DFT results

ωB97M-V//r²SCAN+rVV10 run on OH-terminated amorphous HfO2 (6.7 OH nm⁻²), reaction C6H15OSi* + H* → C6H16OSi at a full inhibitor layer of butyl(dimethylamino)dimethylsilane (bound by SiMe2(nBu)(NMe2) + H* → SiC6H15* + C2H7N; 2.5 per nm²), 1.19 nm² supercell (remark: r2SCAN+rVV10 missed its lab check on layers' densities and losses; crowded by its periodic images; one patch of a glass that a learned potential made) finished: barrier height = 0.52 eV
RPBE run on MoSi2 (space group I4/mmm, No. 139), off-center Cl on Mo's site (remark: not checked against measurements) finished: E_f − E_f,min for Cl sites, Mo-rich limit bounded by zero native defect formation energy = 5.85 eV, E_f − E_f,min for Cl sites, Si-rich limit bounded by zero native defect formation energy = 0.00 eV, formation energy relative to the most stable Cl site, at the midpoint of the chemical potential range = 1.83 eV
PBE0-D3(BJ)/SMD//B3LYP-D4 run on HF + SiF2(SiH3)2 → SiF3(SiH3) + SiH4 (in water), 1 molar in pure water, molecules treated as undissociated, explicit solvent omitted (remark: checked against only a few measurements; the continuum hydrates HF too weakly) finished: free energy of reaction ΔG_r (T = 25 °C) = -135.7 kJ/mol
LAK on r²SCAN geometries run on amorphous InGaZnO4 of low density (5.24 g/cm³), H atom (neighbours Ga at 1.60 Å (which has 3 O), Zn at 1.93 Å (3 O); nearest O at 2.69 and 2.72 Å) at an O vacancy holding two H (charge +1; as two H on metals; the missing O was bonded to 2 Ga and 2 Zn; nearest metals Ga at 1.8 Å, Zn at 2.1 Å, Ga at 2.7 Å, Zn at 3.0 Å and Zn at 3.6 Å) (remark: a learned potential made the glass; the structure isn't a minimum in HSE06; this form is never the stable one in HSE06) finished: s contribution to the local spin moment in the PAW sphere = 0.002 electrons
ωB97X-D3(BJ) run on the gas-phase reaction MoOCl4 + Si(CH3)(OSiH3)3 → MoO(CH3)Cl3 + SiCl(OSiH3)3, second reactant: a molecular model of a methyl; surface modeled: a low-k organosilicate finished: singlet TS entropy relative to isolated reactants (T = 298 K, p = 1 bar) = -209.7 J/(mol K), vibrational zero-point component of Δ‡H on the singlet PES referenced to the separated reactants = 5.4 kJ/mol
transition-state theory on optB88-vdW//r²SCAN+rVV10 run on methyl-terminated amorphous SiO2 with residual OH (2.8 Si-CH3 and 1.4 OH per nm²), a model of SiOCH, reaction O-H* + SiH3(nBu) → O-SiH2(nBu)* + H2 (SiH3(nBu) = butylsilane), at a gas pressure of 10 Pa, in a 1.45 nm² simulation cell (remark: r2SCAN+rVV10 missed its lab check on sticking probabilities; one patch of a glass that a learned potential made; the slab may have a lower form) finished: Arrhenius activation energy of the reaction from the adsorbed state at 250 °C = 1.53 eV, log10[k(250 °C)/s⁻¹] for the adsorbed precursor state reacting = -3.0, base-10 logarithm of the reverse rate coefficient in s⁻¹ at 250 °C = -12.6, log10 of the reaction probability at 250 °C = -13.5
r2SCAN run on substitutional Cl on the Si site at the Si-terminated CoSi2(111)/β-Si3N4(0001) coincidence interface, solute coverage 1 atom per 0.49 nm², 4:1 coincidence cell, 0° rotation, Si3N4 strained -1.2% and -1.2% (remark: this method missed its lab check; an idealized interface, with no sites tried inside the Si3N4; the fracture surfaces are metastable) finished: Rice-Wang change in work of separation per solute atom, solute on the CoSi2 fracture surface (negative if embrittling) = -2.86 eV, W_sep(segregated) − W_sep(clean) per unit area, solute on the CoSi2 fracture surface = -0.94 J m-2
a collision-limit estimate on ωB97M-V//PBE0-D3(BJ) run on gas-phase reaction ZnH(NiPr2) → ZnH + NiPr2 (remark: not checked against measurements; unsure, as CCSD(T) disagrees) finished: upper bound on log10(k∞/s⁻¹) at 200 °C = -15.0, upper bound on log10(k∞/s⁻¹) at 300 °C = -9.2, upper bound on log10(k∞/s⁻¹) at 400 °C = -5.2
transition-state theory on r²SCAN+rVV10 run on clean Mo(110) surface, reaction Mo(C6H6)2 → C12H11Mo* + H* (by C-H scission), at a gas pressure of 10 Pa, in a 1.12 nm² simulation cell (remark: this method missed its lab check on sticking probabilities; crowded by its periodic images) finished: base-10 logarithm of the reverse rate coefficient in s⁻¹ at 250 °C = 2.9
PBE0-D3(BJ)//ωB97X-D3(BJ) run on gaseous MoCl3(PMe3)2, name: trichlorobis(trimethylphosphine)molybdenum finished: electronic energy of the doublet relative to the quartet = 0.29 eV
PBE0-D3(BJ)//ωB97X-D3(BJ) run on the gas-phase ion-pair formation e⁻ + BMeBr → BBr⁻ + CH3⁺ + e⁻ (remark: not checked against measurements) finished: E_th (thermochemical, 0 K) = 12.74 eV
r²SCAN-D4/SMD//B3LYP-D4 run on the aqueous cleavage of the Ge-Si bond of GeH-Si at a corner of a ten-atom cage cut from silicon and capped with H, as on a (111) face, with Si elsewhere (a cluster model of SiGe) by HF2⁻, 3 further explicit waters, etchant at 1 mol/L, direct path with no adduct (remark: this method missed its lab check; the change with temperature is unreliable; ωB97M-V's barriers for Ge and SiGe are far above those from measured etch rates) finished: log10 of the pseudo-first-order Eyring rate constant per bond in s⁻¹ at 80 °C and 1 mol/L etchant = -13.4
r²SCAN-D4//ωB97X-D3(BJ) run on gas-phase ion-pair formation e⁻ + ZrCl(OMe)2 → ZrCl(OMe)⁺ + OCH3⁻ + e⁻ (remark: not checked against measurements) finished: E_th (thermochemical, 0 K) = 10.05 eV
r2SCAN run on amorphous In-Ga-Zn oxide (In:Ga:Zn = 1:2:1), Zn atom (bonded to 4 O; to 5 O without the defect; 1.81 Å from the defect) at an O vacancy (charge 0; the missing O was bonded to 1 In, 1 Ga and 1 Zn; nearest metals Ga at 1.6 Å, Zn at 1.8 Å, In at 2.0 Å, Zn at 3.4 Å and Ga at 3.5 Å) (remark: such values missed their lab check; a learned potential made the glass) finished: C_Q (e²qQ/h) of ⁶⁷Zn = 6.6 MHz, EFG tensor asymmetry = 0.81
DD-PBE0 on HSE06 geometries run on wurtzite ZnO (space group P63mc, No. 186), Al–vacancy complex (AlZn–VZn), charge +1, spin 1, about Cs symmetry, nucleus: O with 3 Zn at 2.00 to 2.01 Å, with the most spin, mean of 2 alike finished: ¹⁷O isotropic hyperfine coupling constant = -25.7 MHz, anisotropic part b of the ¹⁷O hyperfine interaction (A∥ = a_iso + 2b) = -61.8 MHz, C_Q(¹⁷O) = -13.0 MHz, ∫(ρ↑ − ρ↓) dV over the atom's Voronoi cell = 0.843 electrons
r2SCAN run on amorphous In-Ga-Zn oxide (In:Ga:Zn = 1:1:2), O atom (bonded to 1 In and 2 Ga; 3.29 Å from the defect) at interstitial H (charge +1; as a hydroxyl; nearest metals In at 2.5 Å, Zn at 2.5 Å, Zn at 2.5 Å, Ga at 2.9 Å and In at 3.2 Å) (remark: such values missed their lab check; a learned potential made the glass) finished: oxygen-17 quadrupolar coupling C_Q = 5.03 MHz, EFG tensor asymmetry = 0.54